## Bi3B5O12 (Pnma)
HSE06 results
theoretical min. direct gap: 4.90 eV
theoretical band gap with SOC: 4.26 eV
theoretical E_g^dir (with SOC): 4.39 eV

## Cs3Sb2I6Cl3 (P-3m1, trigonal)
r²SCAN+rVV10 results
theoretical min. direct gap: 1.69 eV
theoretical band gap with SOC: 1.56 eV

## Cs2HfCl4F2 (C2/m)
HSE06 results
theoretical min. direct gap: 5.71 eV
theoretical band gap with SOC: 5.70 eV
theoretical E_g^dir (with SOC): 5.70 eV

## NH4Li(NH3)4PNH2S3·NH3 (P-1)
r²SCAN+rVV10 results
theoretical min. direct gap: 3.72 eV